Computed values

hexagonal MoS₆W₂ (space group P-6m2) / r2SCAN+rVV10 / E_hull: 8 meV atom⁻¹ / energy of cohesion: 5.52 eV atom⁻¹ / crystal density: 6.49 g/cm^3 / E_form (SOC): -0.916 eV atom⁻¹
orthorhombic barium trisulfide (BaS₃) (space group P2₁2₁2) / r2SCAN + SOC (remark: The undoped crystal's own electrons and holes change the coefficient by 10 μV/K or more up to 10¹⁸ per cm³ at 900 K, and the second set's often at heavier doping and lower temperature too. Those values hang on the gap, and on giving electrons and holes the same relaxation time. r2SCAN usually makes a gap too narrow. HSE06 gives these bands a gap of 1.98 eV) / undoped electrical conductivity over relaxation time along the a axis at 900 K: 0.0013 ×10¹⁸ per Ω m s / intrinsic b-axis conductivity per unit relaxation time (σb/τ) at T = 900 K: 0.011 ×10¹⁸ per Ω m s / σc/τ (undoped, 900 K): 0.0040 ×10¹⁸ per Ω m s